r²SCAN gives Li2CdOCl2 in Cmc21 a magnetic moment of 0.00 μB per atom.

PET-MAD, Reuss's bound at 300 K, on a structure that the potential relaxed and DFT didn't predicts that PaRhPb in F-43m has a K_R (300 K, MLIP) of 111.6 GPa.

r2SCAN+rVV10 gives 2H-TaTe2 in P63/mmc an enthalpy of formation of -0.40 eV per atom.

r2SCAN+rVV10 predicts that Hf4TiSi3O16 in Cm has a magnetic moment of 0.00 μB per atom.

isotropic Eliashberg theory in PBEsol gives tetragonal BaGa2Ge2 in No. 139 a superconducting T_c within the isotropic approximation to Eliashberg theory of 5.0 K.

r²SCAN predicts that tetragonal CdTe2Zn in No. 122 has an ion-clamped dielectric constant passed to AMSET of 7.7, a deformation potential constant E_1 for electrons of 6.3 eV and a second-best-axis μ_n at 300 K computed with AMSET of 677 cm2/V·s.

r2SCAN+rVV10 predicts that trigonal BrInTe in No. 156 has a calculated min. direct gap of 1.94 eV.

r²SCAN predicts that hexagonal AlBeLi6Si in No. 187 has a magnetic moment of 0.00 μB per atom.

Boltzmann equation in r2SCAN predicts that monoclinic AsOsTe in No. 14 (temperature: 300) has an avg. lattice thermal conductivity (LTC) at 300 K with the r2SCAN meta-GGA of 25.3 W/(m·K), a 300 K lattice thermal conductivity (LTC) in the lowest-κ direction from r2SCAN Boltzmann transport calculations of 24.48 W/(m·K), a κ_L,max/κ_L,min at 300 K (r2SCAN, BTE) of 1.10, a mean phonon Γ/ω at 300 K (r2SCAN BTE) of 0.2 % and a wave-like tunneling fraction of the lattice thermal conductivity at 300 K from the Boltzmann transport equation with r2SCAN of 0.0 %.

r²SCAN predicts that tetragonal Te6TlY2 in No. 139 (wavelength: 633, thickness: 10) has a chroma C* of 23, a solar absorption efficiency of a flat surface of 44 %, a light transmittance τ_v of a layer of thickness 10 nm under daylight illumination of 68 %, a hyperbolic window width ΔE of 1.72 eV and a reflectance contrast between polarisations at 633 nm of 32 points.

DFT-LDA gives elpasolite AlH6K2Li a TDDFT absorption depth at 30.4 nm of 60.5 nm, a TDDFT absorption depth at 58.4 nm of 25.0 nm, a TD-DFT reflectivity R at λ = 30.4 nm of 0.51 %, a TD-DFT reflectivity R at λ = 58.4 nm of 1.4 % and a ratio of the absorption depth at 30.4 nm to that at 58.4 nm of 2.4.

DD-r2SCANH with spin-orbit coupling predicts that tetragonal Ga2LiNaTe4 in No. 82 has a calculated E_g of 2.61 eV.